Simulation summary

According to LAK, Ga7P4As3 (R3m) has a theoretical VBM–CBM gap of 1.74 eV.

At the vdW-DF-cx level, CdCl2-type CoCl₂ (+1.6% uniaxial deformation along [11-20], cell otherwise fixed) (remark: without LO-TO splitting) shows a top zone-centre optical mode of 269 cm⁻¹.

At the GGA-PBEsol level, TaCrP₈ (#5) (ε_biax = +1% in the (001) plane) shows a volume per atom of 16.0 Å3/atom.

According to LDA, Y5N3P2 (R-3m) has a density of states within about 0.2 eV of the Fermi energy of 0.169 states/eV per atom.

At the r²SCAN level, CsNb₂VO₈ (#147) shows a net magnetic moment μ of 0.00 μB/atom.

At the GGA-PBE level, ordered Hf₀.₅Zr₀.₅O₂ (#7) (ε_biax = -3% in the (001) plane) shows a maximum distance from Zr to its first-shell neighbors of 2.323 angstrom and an εzz (z normal to the (001) plane) of 2.930 %.

At the MACE-MPA-0 (machine-learned potential) level, Ni₃Cu₃Sn₂ (#166) shows a volume per atom of 13.6 Å3/atom.

At the PBE+D3(BJ) level, ordered GaTe₀.₅Se₀.₅ (#187) (under an applied pressure of 1 GPa) shows a lowest q = 0 optical phonon frequency ν_opt (minus sign if imaginary) of 24.34 cm⁻¹.